Formula, System, Method, Remark, Result
a single Cu adatom at an A step (with a square microfacet) of Au(111), -, r²SCAN+rVV10, -, distance to the nearest Au atom (at the step's foot) 2.51 Å; Bader charge (at the step's foot) 0.35 e; magnitude of its Hirshfeld spin moment (at the step's foot) 0.00 μB
non-crystalline In-Ga oxide of metal composition In:Ga = 3:1, "O atom (bonded to 2 In and 1 Ga; to 3 In and 1 Ga without the defect; 2.70 Å from the defect) at an O vacancy (charge +2; the missing O was bonded to 2 In and 1 Ga; nearest metals Ga at 2.1 Å, In at 2.5 Å, In at 2.7 Å, In at 3.1 Å and In at 3.2 Å)", r2SCAN, "not checked against measurements; a learned potential made the glass; without the cell's charged background, about 0.2 eV higher per unit of positive charge; with the core hole its sign may differ", initial-state O 1s binding-energy shift (relative to its element's mean in the defect-free film) -0.06 eV; initial-state O 1s binding-energy shift (relative to the same atom without the defect) -0.04 eV